{"formula": "GeO2 on Ge(111)", "case": "mean line of the regular Ge atoms inside the amorphous GeO2 in a stack", "xc": "HSE06 ΔSCF", "remark": "one small model of the interface; includes this model's interface dipole", "difference of the Ge 2p binding energy from that of gaseous GeH4 (the solid's counted from the valence band maximum of Ge, and the gas's from the vacuum level) [eV]": -5.26}